Simulation summary

- cubic KMgBO₃ (P2₁3), Vac_{O} (q = 0) defect, O-rich limit: r2SCAN meta-GGA E_form 6.37 eV
- orthorhombic indium fluoride InF (Pbcm), Clᵢ defect: the study of a defect in HSE06 (with r2SCAN+rVV10's lattice and size correction) donor level below the CBM (HSE06) 0.33 eV, HSE06 acceptor ionisation energy of the defect, measured from the top of the valence band 0.61 eV, distance of the deepest charge transition level from the closer band edge, calculated with HSE06 0.33 eV
- cubic Cu-Ag-Sn compound Cu₂AgSn (Fm-3m): r2SCAN meta-GGA mean atomic volume 15.6 Å3/atom
- rock-salt ZrN (Fm-3m), (100) facet: r2SCAN meta-GGA (remark: on (100), C next to Zr, H to N) r2SCAN energy of CH₄ fragments coadsorbed on neighboring sites 1.00 eV
- hexagonal Th-Zn compound ThZn₂ (P6/mmm), (10-12) facet: r2SCAN+rVV10 surface energy σ 1.49 J m-2
- rhombohedral sodium cadmium chloride Na₂Cd₃Cl₈ (R-3m): HSE06 hybrid DFT calculated bandgap 5.09 eV
- hexagonal potassium phosphide K₃P (P6₃/mmc): r2SCAN+rVV10 formation energy per atom -0.36 eV/atom
- hexagonal Hg-Tl compound Hg₁₁Tl (P6/mmm): r2SCAN+rVV10 mean atomic volume 25.1 Å3/atom
- cubic antiperovskite Ca₃SbN: r2SCANh calculated bandgap 1.22 eV
- B33 TiNi (Cmcm), (010) facet: r2SCAN meta-GGA (remark: on (010), with the saddle 0.71 eV below the gas) dissociative adsorption barrier of gas-phase H₂O (r2SCAN) 0.00 eV
- cubic BN (F-43m), (110) facet: r2SCAN meta-GGA surface energy σ 2.98 J m-2
- tetragonal scandium gallium germanide Sc₃Ga₂Ge₃ (I4cm), (310) facet: r2SCAN meta-GGA (remark: on (310), nearest to Ge and Sc) r2SCAN energy of CH₄ fragments coadsorbed on neighboring sites 0.72 eV